Computed values

* SnO2 (tin oxide) [#12]: r2SCAN meta-GGA average distance from Sn to its 6 nearest neighbors 2.072 Å
* Ca3SnPb2Te6 (calcium tin lead telluride) [#12]: HSE06 hybrid DFT average distance from Sn to its 6 nearest neighbors 3.185 Å, average distance from Pb to its 6 nearest neighbors 3.230 Å
* Hf3SnO8 [P2]: r2SCAN meta-GGA average distance from Sn to its 6 nearest neighbors 2.074 Å, average distance from Hf to its 6 nearest neighbors 2.095 Å
* Sn5SeTe4 [#12]: r2SCAN meta-GGA average distance from Sn to its 6 nearest neighbors 3.152 Å
* Sn2HfS4Se2 [#8]: r2SCAN+D3(BJ) average distance from Sn to its 6 nearest neighbors 2.606 Å, average distance from Hf to its 6 nearest neighbors 2.622 Å
* HfSn3S8 (hafnium tin sulfide) [#3]: r2SCAN meta-GGA average distance from Sn to its 6 nearest neighbors 2.569 Å, average distance from Hf to its 6 nearest neighbors 2.536 Å
* SnGeO4 [#14]: HSE06 hybrid DFT average distance from Sn to its 6 nearest neighbors 2.081 Å, average distance from Ge to its 6 nearest neighbors 1.917 Å
* SnZn2Mg2GeO8 [#12]: r2SCAN meta-GGA average distance from Sn to its 6 nearest neighbors 2.062 Å, average distance from Ge to its 6 nearest neighbors 1.937 Å
* Sn2PbGeSe8 [P2/m]: rVV10 average distance from Sn to its 6 nearest neighbors 2.840 Å, average distance from Pb to its 6 nearest neighbors 2.939 Å